Simulation summary

β-Si3N4(0001) with 6.0 NH2 and 6.0 NH per nm², surface N atom (bonded to 2 H and Si, and to Zr of the adsorbate; donating an H bond to N; level with the adsorbate-free surface's top heavy atom) beside intact adsorbed ZrCl4, coverage 0.67 per nm²; r2SCAN on r2SCAN+rVV10 geometries; atoms-in-molecules (AIM) charge on N in the ground state: -1.66 e; Bader charge on core-ionised N, counting the hole's positive charge: -1.48 e